DFT results

We ran LDA on r2SCAN+rVV10 geometries on a free-standing (001) film of 4 cation layers cut from tetragonal (P42/nmc) Hf0.5Zr0.5O2 (indexed on a 3.6 × 3.6 × 5.2 Å cell, Hf and Zr in alternate planes, with 2 × (O replaced by 2 F) on each face per 26 Å² cell) (remark: not checked against measurements; the film left that phase as it relaxed, and what it became depends on the search) and found that its slab excess energy over the bulk crystal and isolated HF and H2O at 0 K, divided by the combined area of both faces is -1.412 J/m², its ΔE vs. bulk m-phase (P21/c) and free HF and H2O at 0 K is -480.3 meV per cation, its reaction energy relative to the bare film per O replaced by 2 F, consuming HF and releasing H2O (negative if favorable) is -2.478 eV and its magnitude of the vacuum-level offset between the two faces is 0.00 eV. When the reaction O-H* + Si2Cl6 → O-Si(SiCl3)Cl2* + HCl (first ligand exchange; SiCl3 = trichlorosilyl) on amorphous InGaZnO4 with 6.9 OH per nm² (1.16 nm² cell) is calculated with RPBE//r2SCAN+rVV10 (remark: not checked against measurements; one patch of a glass that a learned potential made), the energy of the separated products relative to the separated reactants is -0.07 eV, the energy of the separated products relative to the separated reactants, at the best site found is 0.12 eV, the reaction energy from separated reactants to adsorbed products, before desorption is 0.18 eV and the energy of desorption of the gaseous product is -0.25 eV. When wurtzite-type AlN with indium on 8.33% of the cation sites, filling adjoining basal planes sequentially (stress-free, Al44In4N48 cell) is calculated with r2SCAN+rVV10, the effective coordination number of aluminum is 4.0, the average bond length of Al is 1.897 Å, the effective coordination number of indium is 4.0, the average bond length of In is 2.090 Å, the effective coordination number of nitrogen is 3.9 and the average bond length of N is 1.905 Å. We ran harmonic transition-state theory on r2SCAN+rVV10//rev-vdW-DF2 on the reaction Mo(NH2)(Cp)* → Mo(NH2)* + (Cp)* on Mo/N-terminated β-Mo2N(001) (remark: the same calculation in rev-vdW-DF2 missed its lab check on barriers; DFT didn't follow the whole path) and found that its log10 k_fwd (s⁻¹) at 200 °C is -3.2, its log10 k_fwd (s⁻¹) at 300 °C is -0.3, its log10 k_fwd (s⁻¹) at 400 °C is 1.7 and its common logarithm of the rate constant of the back reaction in s⁻¹ per site, at 300 °C and unit coverages is 6.8. We ran LDA on rescaled PBEsol geometries on the [0001] step on the (10-10) surface of Ru in P6_3/mmc (unreconstructed, terrace ending in a close pair of planes, one layer high, from the vicinal (4-1-30) surface with terraces 9.4 Å wide, lowest-energy edge termination in PBEsol, whose least coordinated atom is Ru with 7 neighbours) (remark: such dipoles came out smaller than the few measured ones) and found that its step-induced dipole moment μ per edge repeat (μ > 0 lowers the work function) is 0.222 D. We ran BEEF-vdW on rescaled rev-vdW-DF2 geometries on substitutional Al at a site 3.7 Å below the Rh(100) surface (remark: the same calculation in rev-vdW-DF2 missed its lab check on pure metals) and found that its formation energy of substitutional Al on the Rh site (referenced to the elemental solids) is -1.69 eV. We ran HSE06 (relaxed in HSE06) on N_O in amorphous In-Ga-Zn-O (In:Ga:Zn = 3:1:2) (at an O site originally bonded to Ga at 1.88 Å, Zn at 1.98 Å, In at 2.11 Å, In at 2.27 Å) (remark: a learned potential made the glass; not checked against measurements, and a related check on crystals missed; one site in one model; may include the glass's own relaxation; a lower form of another sort isn't counted) and found that its effective correlation energy U_eff is -0.96 eV. When the reaction B2* → 2 B* on Al-terminated Al3Ti(110) is calculated with harmonic transition-state theory on RPBE//rev-vdW-DF2 (remark: the saddle has no imaginary mode on a rigid slab; a lower path, on which other bonds change too, may exist), the log10 k_fwd (s⁻¹) at 200 °C is -10.5, the log10 k_fwd (s⁻¹) at 300 °C is -6.3 and the log10 k_fwd (s⁻¹) at 400 °C is -3.4. We ran rev-vdW-DF2//r2SCAN+rVV10 on the reaction Hf(NMe2)4 → C8H23HfN4* + H* (by C-H scission; Hf(NMe2)4 = tetrakis(dimethylamido)hafnium) at a full inhibitor layer of butylphosphonic acid (bound by BuPO3H2 → PC4H10O3* + H*; 3.8 per nm²) on clean C54-TiSi2(001) (1.57 nm² cell) (remark: not checked against measurements; the slab has a lower form) and found that its reaction energy from the separated reactants to the adsorbed products is 0.57 eV. When the reaction O-H* + PH2(tBu) → O-PH(tBu)* + H2 (PH2(tBu) = (tert-butyl)phosphine) on methylated a-SiO2 representing SiOCH, with surface densities of 2.8 nm⁻² for Si-CH3 and 1.4 nm⁻² for OH (1.45 nm² cell) is calculated with r2SCAN+rVV10 (remark: this method missed its lab check on barriers; one patch of a glass that a learned potential made; the slab may have a lower form), the reaction barrier from the adsorbed state is 2.88 eV and the ΔE‡ relative to the separated reactants is 2.21 eV. When B2 ScAg in Pm-3m ((111) top surface, current in that plane and perpendicular to [10-1], single crystal with fully diffuse surfaces) is calculated with r2SCAN + a Boltzmann size-effect model (remark: not checked against measurements; its bulk resistivity comes from a calculation that missed its lab check), the square-wire resistivity at 295 K and 5 nm linewidth is 40.3 micro-ohm cm, the square-wire resistivity at 295 K and 10 nm linewidth is 29.0 micro-ohm cm and the square-wire resistivity at 295 K and 20 nm linewidth is 23.8 micro-ohm cm. We ran harmonic transition-state theory on optB88-vdW//rev-vdW-DF2 on cleavage of chlorine from surface-bound SiCl2OH, with SiClOH and Cl both staying adsorbed, on tetragonal MoSi2(112) terminated by silicon (remark: the same calculation in rev-vdW-DF2 missed its lab check on barriers; the saddle has no imaginary mode on a rigid slab) and found that its log10 k_fwd (s⁻¹) at 200 °C is 11.1, its log10 k_fwd (s⁻¹) at 300 °C is 11.5, its log10 k_fwd (s⁻¹) at 400 °C is 11.7 and its common logarithm of the rate constant of the back reaction in s⁻¹ per site, at 300 °C and unit coverages is 8.4. We ran rev-vdW-DF2 on r2SCAN+rVV10 geometries on one hafnium atom on free-standing monolayer 1H-MoSe2 with one molybdenum vacancy (remark: not checked against measurements; leaving the opening costs more) and found that its cross-layer diffusion barrier from the global-minimum site is 6.42 eV. When a t-Hf0.5Zr0.5O2 (101) slab in vacuum (P42/nmc, 6 cation layers) (indexed on a 3.6 × 3.6 × 5.2 Å cell, Hf and Zr in alternate planes, bare, doped with 2 Gd for Hf and 1 O vacancy per 45 Å² cell, dopants in the second cation layer) is calculated with one-shot HSE06 on r2SCAN+rVV10 orbitals and geometries (remark: not checked against measurements), the dopant solution energy (bixbyite Gd2O3 consumed, monoclinic HfO2 formed) is -0.778 eV per Gd. We ran DFT (r2SCAN) on a silicon vacancy near the interface between SiO2 and Si(001) in model 3 (3.4 Å into the Si from interface 1) (remark: one site in one model; one charge is only metastable; includes a wider rearrangement of the stack; the same calculation in HSE06 missed its lab check) and found that its (-1/-2) charge transition level above the Si VBM is 1.03 eV. When substitutional As on the Si site at the (4,2) single Shockley stacking fault on the (0001) plane in SiC in P6_3mc (6H polytype, Zhdanov numbers counted towards the Si face, charge +1) is calculated with PBEsol on r2SCAN geometries (remark: not checked against measurements), the dopant segregation energy at the site closest to the fault plane, taken from the side of the polar fault with the lower dopant energy, negative values meaning segregation is favored is 0.050 eV and the dopant segregation energy at the most favorable site near the fault, taken from the side of the polar fault with the lower dopant energy, negative values meaning segregation is favored is 0.005 eV. We ran PBEsol on rescaled r2SCAN geometries on the H-N pair (interstitial H and interstitial N) in Mo in Im-3m (108-site supercell, 2.09 Å apart, sharing 1 host neighbour, H beside 4 Mo, N beside 4 Mo) (remark: not checked against measurements; the interaction reaches far, so further shells and periodic images may matter) and found that its binding energy (positive for attraction) is -0.341 eV. We ran DD-RSH-CAM on interstitial Na in wurtzite ZnO in P63mc and found that its shortest Na–O bond length, q = +1 is 2.13 Å. When S substituting for Ru at the RuAl(110)/Ta-terminated WC-type TaN(0001) coincidence interface (one solute atom per 1.51 nm², matched at 6:10 surface cells, rotated by 24.7°, TaN strained by 1.6% and -0.5%) is calculated with DFT-PBEsol (remark: the same calculation in r2SCAN missed its lab check; an idealized interface, with no sites tried inside the TaN; the conductor would break within itself first), the Rice-Wang strengthening energy per solute atom (positive = strengthening, negative = embrittling), solute remaining on the RuAl surface is -1.19 eV. We ran PBE0-D3(BJ)//ωB97X-D3(BJ) on BiOF → BiF + O (gas phase) (remark: not checked against measurements) and found that its BDE(0 K) is 3.43 eV. When wurtzite AlN with Zn on 8.33% of the cation sites and Zr on 8.33% of the cation sites ((0001) film at +2% biaxial strain, one quasi-random Al40Zn4Zr4N48 cell) is calculated with r2SCAN+rVV10, the effective coordination number of aluminum is 4.0, the average bond length of Al is 1.912 Å, the effective coordination number of zinc is 4.0, the average bond length of Zn is 2.059 Å, the effective coordination number of zirconium is 4.1 and the average bond length of Zr is 2.074 Å. When WO2Br* → WOBr* + O* on W(110) is calculated with rev-vdW-DF2 (remark: this method puts whole depositions too far uphill), the ΔE_rxn (species adsorbed separately) is -0.95 eV. When a Si atom (bonded to 2 O at 1.62 to 1.64 Å and 2 Si at 2.34 to 2.37 Å; 0.2 Å into the amorphous SiO2 from the interface) in a stack of SiO2 on relaxed Si0.25Ge0.75(001) is calculated with hybrid DFT (HSE06) (remark: one small model of the interface; the alloy is an ordered stand-in), the q_IAO(Si) in the ground state is 0.97 e. When gaseous ZrF4(thf)⁺ (doublet, in loosely held pieces, cation of: tetrafluoro(tetrahydrofuran)zirconium) is calculated with ωB97X-D3(BJ), the closest Zr-F distance is 1.883 Å and the distance between Zr and O is 4.230 Å. We ran HSE06 on r2SCAN geometries on an O atom (bonded to 2 In and 2 Zn at 2.01 to 2.13 Å) in amorphous In-Ga-Zn-O (In:Ga:Zn = 5:1:6) (defect-free, quenched sample 1) (remark: such values missed their lab check; a learned potential made the glass; the sign means little, as η is near 1) and found that its ¹⁷O quadrupole coupling C_Q (eQV_zz/h) is 3.11 MHz. When F on O's site in amorphous In-Ga-Zn oxide (In:Ga:Zn = 3:1:1) (at an O site originally bonded to Ga at 2.00 Å, In at 2.19 Å, In at 2.32 Å, In at 2.34 Å) is calculated with HSE06 (relaxed in HSE06) (remark: a learned potential made the glass; not checked against measurements; one site in one model), the ΔE_rxn of O vacancy filling (½F2 reference, charge 0 → +1, E_F = E_C, negative when favored) is -5.38 eV and the ΔE_rxn of O vacancy filling (½F2 reference, charge +2 → +1, E_F = E_C, negative when favored) is -4.73 eV. We ran DFT (r2SCAN) on an In atom (bonded to 4 O and 1 H; to 5 O without the defect; 2.13 Å from the defect) at interstitial H (charge -1; as H on metal; nearest metals Zn at 1.7 Å, Zn at 1.8 Å, In at 2.1 Å, Zn at 3.1 Å and Zn at 3.7 Å) in In-Zn-O in the amorphous phase (In:Zn at. ratio 1:2) (remark: such values missed their lab check, which had only other elements; a learned potential made the glass; usually not the lowest form at this charge) and found that its ¹¹⁵In NQCC (C_Q) is 251 MHz and its quadrupole asymmetry parameter η is 0.24. When an As-for-Hf substitution in baddeleyite-type HfO2 (net spin 1 μB at charge -4 and 0 μB at charge -5) is calculated with r2SCAN + one-dimensional multiphonon theory with HSE06 coupling (remark: it has rearranged away from the named sites; one charge is never the lowest (negative U); the repulsion is overstated; such values missed their lab check badly, and real capture can be far faster), the σ_n (direct multiphonon, 300 K, q = -4) is 2.1e-22 cm². When C2H5(a) → CH3CH(a) + H(a) on the Si-terminated (10-12) face of NbSi2 is calculated with optB88-vdW//rev-vdW-DF2 (remark: the same calculation in rev-vdW-DF2 missed its lab check), the energy barrier for the surface reaction from the adsorbed initial state is 0.87 eV. When V_O near the a-SiO2/β-Ga2O3(-201) interface (1.4 Å into the amorphous SiO2 from interface 1, at a site bonded to 2 Si, Fermi level at the VBM of β-Ga2O3, against O2 molecules) is calculated with hybrid DFT (HSE06) (remark: one site in one model; not converged with the cell's size; not checked against measurements), the defect formation energy in charge state +2 is -0.77 eV. When an N vacancy near the interface of Si3N4 on the polar faces of GaN (5.3 Å into the amorphous Si3N4 from interface 2, the N face, (000-1), of GaN against Si3N4, at a site bonded to 3 Si, Fermi level at the VBM of GaN, against N2 molecules) is calculated with DFT (r2SCAN) (remark: one site in one model; includes a wider rearrangement of the stack; not checked against measurements), the defect formation energy in charge state +2 is 0.80 eV. When the reaction Si-C + NH3 → Si-NH2 + H-C of one molecule with one Si-C bond in silicon oxycarbide (amorphous, 9 at% C, 0 at% H, model formula Si42C10O64) (at one 1.97 Å bond picked as typical, with the attacked Si bonded to 3 O and 1 C, and the leaving C to 4 Si at angles of 100°, 110° and 111° to the bond, in the product) is calculated with r2SCAN+rVV10 (remark: the glass is a bond-switching model; other bonds change too), the internuclear distance r between the attacked silicon and the leaving carbon is 4.21 Å, the r(Si_attacked–N_molecule) is 1.77 Å, the distance between the N of the molecule and the transferred H is 4.11 Å and the internuclear distance r from the migrating H to the leaving-group C is 1.10 Å.